Simulation summary

Cs2SeF2Br3Cl in #42 by r2SCAN meta-GGA → energy of formation -1.60 eV per atom
sodium diselenide (NaSe) in #2, in the NaS lattice by HSE06 hybrid DFT → mean distance to the nearest neighbour 2.587 Å, mean distance from the Se site to its first shell of neighbours 2.400 Å